First-principles data

## ScNi$_{6}$Si$_{4}$ in P$\bar{6}$m2
DFT (r2SCAN) results
real relative permittivity (n² − k²) at 633 nm: 3.3
imaginary part of the dielectric constant at a wavelength of 633 nm: 19

## TiIrAuZn in P4mm
DFT (r2SCAN) results
real relative permittivity (n² − k²) at 633 nm: -0.89
imaginary part of the dielectric constant at a wavelength of 633 nm: 23